GaSn₂I₅ (#140) by the Wannier-Mott model (on r2SCAN's masses and permittivity) => radius of the exciton by the Wannier-Mott model 17.2 Å, binding energy of the exciton by the Wannier-Mott model 0.052 eV
Ca₃AsBr₃ (#221) by the Wannier-Mott model (on r2SCAN's masses and permittivity) => radius of the exciton by the Wannier-Mott model 12.5 Å, binding energy of the exciton by the Wannier-Mott model 0.124 eV
Zn₂In₂N₃F (#115) by the Wannier-Mott model (on r2SCAN's masses and permittivity) => radius of the exciton by the Wannier-Mott model 60.6 Å, binding energy of the exciton by the Wannier-Mott model 0.017 eV
HgZn3O4 (C2/c) by the Wannier-Mott model (on r2SCAN's masses and permittivity) => radius of the exciton by the Wannier-Mott model 11.3 Å, binding energy of the exciton by the Wannier-Mott model 0.131 eV
KCuTe (#194) by the Wannier-Mott model (on r2SCAN's masses and permittivity) => radius of the exciton by the Wannier-Mott model 32.6 Å, binding energy of the exciton by the Wannier-Mott model 0.036 eV
gallium(III) selenide (#20) by the Wannier-Mott model (on r2SCAN's masses and permittivity) => radius of the exciton by the Wannier-Mott model 32.7 Å, binding energy of the exciton by the Wannier-Mott model 0.030 eV
2H-WSeS (P63mc) by the Wannier-Mott model (on r2SCAN's masses and permittivity) => radius of the exciton by the Wannier-Mott model 16.5 Å, binding energy of the exciton by the Wannier-Mott model 0.041 eV
ZnGa₄As₄Te (#44) by the Wannier-Mott model (on r2SCAN's masses and permittivity) => radius of the exciton by the Wannier-Mott model 140.5 Å, binding energy of the exciton by the Wannier-Mott model 0.005 eV